Calculated properties

PBEsol+DMFT run on RuMnYC2 (I-4m2), neutral vacant yttrium site, 25-atom cell finished: max. long-lived d moment (PM state) = 0.660 μB, largest instantaneous d-shell magnetic moment = 1.997 μB
vdW-DF-cx run on CsRbPdSe2 (Imm2), (100) surface, 15.3 Å film (remark: doubtful: the gap is so narrow that the bands may be crossed or inverted) finished: theoretical electronic band gap = 0.03 eV
r2SCAN run on Ni2Co6Fe (C2/m) finished: net magnetic moment μ = 1.67 μ_B/atom
PBEsol run on ScLiTe2 (Pnnm) finished: volume = 24.6 Å³/atom